1. MoRu6Co3 intermetallic (No. 156), cobalt-site iridium (next to 9 Co and 3 Mo), Ir doping level: 16.7%: r2SCAN electronic DOS in a window of about ±0.4 eV centered on the Fermi energy 0.894 states/eV per atom, spin polarization near the Fermi level -16.22 %, total spin magnetic moment of the cell 9.343 Bohr magnetons, largest on-site spin moment 1.941 Bohr magnetons
2. Sr5Cu2O8 (I4/mmm), Ba substituting for Sr (site 2 of 2), 1 in 15: OFR2 (remark: doubtful: it includes the strain energy of another functional's geometry) substitution energy 0.51 eV